Computed values

At the r²SCAN level, BaAuF4 (I4/mcm) shows a formation energy of -2.61 eV per atom.

According to r²SCAN, Ca3Pd4 (R-3) has a formation energy of -0.62 eV per atom.